HSE06 hybrid DFT gives Cu3ScIn2O6 (C2/m) an elastic Debye temperature of 380.9 K.

r2SCAN meta-GGA predicts that barium lanthanum arsenide (BaLaAs) (Fmmm) has an elastic Debye temperature of 183.4 K.

MACE-MPA-0 (machine-learned potential) gives intermetallic CaNd₂Ni₄Ga₂ (C2/m) an elastic Debye temperature of 261.9 K.

DFT (PBEsol) gives KAcSeTe (R3m) an elastic Debye temperature of 173.6 K.

PET-MAD-S 1.6 (machine-learned potential) predicts that Ca₄Pd₃AuAl₄Ge₄ (R3m) has an elastic Debye temperature of 301.7 K.

DFT (PBEsol) predicts that CdSnO3 (R3c) has an elastic Debye temperature of 446.8 K.

DFT (PBEsol) gives ordered MgSe₀.₅Te₀.₅ (R3̄m) an elastic Debye temperature of 331.0 K.

DFT (PBEsol) predicts that CaZnPH (R3̄m) has an elastic Debye temperature of 490.4 K.